Simulation summary

formula; case; functional; remark; shortest bond from adsorbate Cl to surface Ta [Å]
atomic Cl adsorbed on bare θ-TaN(0001), ending in Ta; coverage 1.12 per nm²; vdW-DF2; the surface is metastable, as it has a lower form; 2.60